- RbSc(SeO3)2 [P63mc]: optB86b-vdW formation energy per atom -1.86 eV/atom